ordered Hf0.5Zr1.5CN (space group Cm); PET-MAD-S 1.6 (machine-learned potential); lowest optical-branch frequency at the BZ center (negative for an imaginary mode) 129.9 cm^-1
ordered In0.75Ga0.25P0.25Sb0.75 (space group Pmm2); GGA-PBEsol; distance from P to its farthest first-shell neighbor 2.606 angstrom
ordered Zr0.5Ti0.5N (space group P4/mmm); GGA-PBEsol; lattice parameter along the a axis 3.115 angstrom; unit cell dimension c 4.395 angstrom; density 6.505 g/cc; nearest-neighbor distance averaged over all atoms 2.198 angstrom; minimum first-shell distance around Ti 2.198 angstrom; distance from Ti to its farthest first-shell neighbor 2.203 angstrom
Si5C3Ge2 (space group R3m); GFN1-xTB (tight binding); volume 16 A^3/atom
F6FeInRb (space group Imma); PBE+U; formation enthalpy -2.8 eV/atom
Ag2Al4PdZn (space group Amm2), (010) in-plane biaxial strain of -1.6%; GGA-PBEsol (remark: doubtful); strain-induced change in total energy 1.456 meV atom⁻¹
BaPtSi3 (space group I4mm), -1.5% uniaxial strain along [001]; RPBE; average DOS within approximately ±0.2 eV of the Fermi level 0.363 states/eV per atom; strain-induced change in total energy 1.614 meV atom⁻¹; uniaxial tensile stress (negative in compression) -1.656 GPa
N5RuTa4 (space group P-6m2); PET-OMat-S (machine-learned potential); lowest optical-branch frequency at the BZ center (negative for an imaginary mode) -166.5 cm^-1